DFT results

Q: What does DFT-r2SCAN give for Cu<sub>3</sub>Ni<sub>4</sub>Co<sub>3</sub> (P3m1) (-3% equibiaxial strain in (0001))?
A: The D(E) averaged from about 0.2 eV below to about 0.2 eV above E<sub>F</sub> is 0.703 states/eV per atom, the spin polarisation near the Fermi level is -58.04 % and the max. atomic spin moment m<sub>s</sub> is 1.988 μ_B.

Q: What does DFT-PBE give for Mn<sub>3</sub>YSi<sub>2</sub> (P6/mmm)?
A: The max. atomic spin moment m<sub>s</sub> is 1.930 μ_B.

Task: estimate the AM05 result for WTaN<sub>2</sub> (Pmm2) (+2% equibiaxial strain in (010)).
Answer: D(E) averaged from about 0.2 eV below to about 0.2 eV above E<sub>F</sub> 0.425 states/eV per atom and average v<sub>F</sub> 4.860 10⁵ m/s

Q: What does DFT-PBEsol give for Al<sub>2</sub>Sc<sub>3</sub>N<sub>5</sub> (R-3m) (-1.5% equibiaxial strain in (0001))?
A: The strain energy is 8.113 meV/atom and the mean biaxial stress (tension positive) is -8.686 GPa.

Task: estimate the DFT-PBE result for NiPdGeSi (Pmn2<sub>1</sub>) (-1% equibiaxial strain in (100)).
Answer: V/N 14 Å³/atom

Task: estimate the PET-MAD-S 1.6+D3(BJ) (machine-learned potential) result for Ga<sub>2</sub>InSb<sub>3</sub> (Cm) (remark: without LO-TO splitting).
Answer: maximum zone-center phonon frequency (no LO-TO splitting) 219 cm-1

Task: estimate the DFT-PBE result for Zn<sub>2</sub>CdMgO<sub>4</sub> (Amm2) (under uniaxial strain of +0.75% in the [010] direction).
Answer: maximum first-shell Cd–neighbour separation r<sub>max</sub> 2.254 Å and strain averaged over the two transverse directions -0.215 %

Task: estimate the vdW-DF2 result for AuAgLi<sub>3</sub>Br<sub>5</sub> (Imm2).
Answer: V/N 25 Å³/atom